Computed values

Ge2SiZr3 [C2/c, No. 15]
functional: mBEEF
remark: doubtful: it includes the strain energy of another functional's geometry
alloy formation enthalpy from the Cmcm parent compounds ZrSi and ZrGe: 8.311 meV per atom